First-principles data

Compound & System & Theory & Remark & E$_m$ of the substitutional P–Rh vacancy pair along [$\bar{1}$01] [eV] & E$_m$ of the substitutional P–Rh vacancy pair along [1$\bar{2}$1] [eV] \\
\hline
P diffusion along the Rh(111)/N-terminated WC-type TaN(0001) coincidence interface & matched at 16:13 surface cells, rotated by 13.9°, TaN strained by 1.5% and 1.5% & RPBE & the same calculation in r2SCAN missed its lab check; an idealized interface & 1.04 & 1.04 \\